rhodium silicide (Pnma), Y impurity, rich limits set by the pure elements or spontaneous vacancies, ignoring other compounds / DFT-r2SCAN (remark: this method missed its lab check; may not be converged with the cell's size; this route is in doubt) / Rh-rich equilibrium activation enthalpy of diffusion via V_Rh, with its most stable site as the zero of energy: 6.26 eV / equilibrium activation energy for diffusion by the Rh vacancy mechanism, relative to its most stable site (Si-rich limit): 2.04 eV